DFT results

We ran HSE06+BSE on HgB2GeO6 in R-3 ((11-20) biaxial strain, ε = -2.25%) and found that its refractive index at 589 nm with excitons is 1.982.

When MoCr4Mg in F-43m is calculated with LDA, the density of states within about 0.2 eV of the Fermi level is 0.463 states/eV per atom.

When In3Ga4Sb3As4 in R3m (at 6 GPa) is calculated with SevenNet-0 (machine-learned potential), the volume is 26.0 Å³ per atom.

We ran LDA on urea phase IV (CH4N2O) (pressurized to 2 GPa) and found that its hole mass (harmonic mean over directions) is 2.739 m_e.